DFT results

1. Zr3IrRhNiAl3 (P-6, hexagonal): HSE06 hybrid DFT density of states within about 0.2 eV of the Fermi level 0.368 states/eV per atom
2. La2Zn3 (P-3m1): vdW-DF-cx density of states within about 0.2 eV of the Fermi level 0.773 states/eV per atom
3. TaO (P4/nmm): GGA-PBEsol density of states within about 0.2 eV of the Fermi level 0.608 states/eV per atom, mean Fermi velocity 4.025 10⁵ m/s
4. MgCd3Te4 (C2/m, monoclinic): OFR2 density of states within about 0.2 eV of the Fermi level 0.315 states/eV per atom
5. HfVCSi (Pmn2_1, orthorhombic), using the HfTiCSi cell parameters: optB88-vdW density of states within about 0.2 eV of the Fermi level 0.655 states/eV per atom
6. Zr4N3 (I4/mmm, tetragonal): GGA-PBEsol density of states within about 0.2 eV of the Fermi level 0.485 states/eV per atom, shear modulus (Hill average) 106.1 GPa, Young's modulus (Hill average) 274.4 GPa, elastic constant C11 361.7 GPa, elastic constant C12 192.5 GPa, elastic constant C13 122.9 GPa
7. W3Ge4Si2 (C222, orthorhombic): AM05 density of states within about 0.2 eV of the Fermi level 0.200 states/eV per atom
8. RhCu3 (Pmmm, orthorhombic): SCAN+rVV10 density of states within about 0.2 eV of the Fermi level 0.861 states/eV per atom, mean Fermi velocity 3.399 10⁵ m/s
9. WTiSi2 (P4mm, tetragonal): DFT-LDA density of states within about 0.2 eV of the Fermi level 0.466 states/eV per atom, mean Fermi velocity 5.244 10⁵ m/s
10. Ba2Au3Ga (Pmm2): GGA-PBEsol density of states within about 0.2 eV of the Fermi level 0.548 states/eV per atom
11. MoCu2 (R-3m, rhombohedral): DFT-LDA density of states within about 0.2 eV of the Fermi level 0.646 states/eV per atom, mean Fermi velocity 5.834 10⁵ m/s
12. V2PdN (P6_3/mmc, hexagonal): HISS density of states within about 0.2 eV of the Fermi level 0.434 states/eV per atom